Crystal  Case  Functional  Remark  Log10 of the uptake rate on W(110) over that on SiOCH (150 °C)  Log10 of the uptake rate on W(110) over that on SiOCH (250 °C)  Log10 of the uptake rate on W(110) over that on SiOCH (350 °C)
W(110) (bare) versus SiOCH, represented by methylated amorphous SiO2 with 2.8 Si–CH3 and 1.4 OH per nm²  initial uptake of pentakis(dimethylamido)tantalum with no inhibitor, precursor at 10 Pa  transition-state theory on r²SCAN+rVV10 (no better than guessing on published processes)  this method missed its lab check on sticking probabilities; first steps on ideal surfaces, not a film's selectivity; one patch of a glass that a learned potential made; the slab may have a lower form; this approach missed its lab check on selectivity; uptake on W(110) may be too high  0.0  0.0  0.0